orthorhombic arsenic sulfoiodide (#62), biaxial ε∥ = +1%, (001) plane / PET-OMat-S+D3(BJ) (machine-learned potential) / energy relative to the unstrained cell 0.707 meV/atom / mean in-plane stress, positive in tension 0.395 GPa
tetragonal ordered AlAs0.8Sb0.2 (#119), biaxial ε∥ = +0.5%, (001) plane / PBE+D3(BJ) / energy relative to the unstrained cell 0.382 meV/atom / mean in-plane stress, positive in tension 0.507 GPa
Lu2CdS4 (Fd-3m), +1.6% biaxial strain in the (001) plane / r2SCAN / energy relative to the unstrained cell 2.756 meV/atom / mean in-plane stress, positive in tension 1.219 GPa
AuCd3 (Pm-3m), +0.8% biaxial strain in the (001) plane / MACE-MPA-0 (machine-learned potential) / energy relative to the unstrained cell 0.525 meV/atom / mean in-plane stress, positive in tension 0.504 GPa
tetragonal CeRhIn5 (#123), biaxial ε∥ = -2.4%, (001) plane / MACE-MPA-0 (machine-learned potential) / energy relative to the unstrained cell 10.99 meV/atom / mean in-plane stress, positive in tension -3.179 GPa
tetragonal MgLa2O4 (#139), biaxial ε∥ = -0.8%, (001) plane / r2SCAN / energy relative to the unstrained cell 1.586 meV/atom / mean in-plane stress, positive in tension -2.151 GPa
tetragonal Sr3HfTi2O9 (#123), biaxial ε∥ = +1.6%, (110) plane / MACE-MPA-0+D3(BJ) (machine-learned potential) / energy relative to the unstrained cell 6.896 meV/atom / mean in-plane stress, positive in tension 5.283 GPa
rhombohedral InGaCdO4 (#160), sheared by +6.75% between the [1-100] and [11-20] axes / PET-OMAD-S+D3(BJ) (machine-learned potential) / energy relative to the unstrained cell 7.381 meV/atom / shear stress 2.789 GPa
orthorhombic YScIn2N4 (#69), uniaxial strain ∥ [010]: +3%, transverse dimensions constant / PET-OMat-S (machine-learned potential) / energy relative to the unstrained cell 8.134 meV/atom / uniaxial stress, positive in tension 6.255 GPa
CoNi2Si6 (I4/mmm), +2% uniaxial strain along [100] / GFN1-xTB (tight binding) / energy relative to the unstrained cell 1.705 meV/atom / uniaxial stress, positive in tension 1.826 GPa
monoclinic Ga4Al2P5As (#8), biaxial ε∥ = +1%, (001) plane / PET-MAD-S 1.6 (machine-learned potential) / energy relative to the unstrained cell 1.776 meV/atom / mean in-plane stress, positive in tension 1.403 GPa
tetragonal tungstic oxide (#129), biaxial ε∥ = -0.8%, (001) plane / r2SCAN / energy relative to the unstrained cell 2.748 meV/atom / mean in-plane stress, positive in tension -3.682 GPa